Calculated properties

a 4-atom Pt cluster on monolayer MoTe2, lowest heaped or upright form; r2SCAN+rVV10; shortest intracluster Pt–Pt distance: 2.57 angstrom; nearest-neighbor distance to a surface Te atom: 2.54 angstrom; cluster net charge from Bader analysis: -1.42 e; total Hirshfeld spin moment of the cluster: 0.0 Bohr magnetons; E_adh, frozen free-cluster reference (positive = bound): 8.27 eV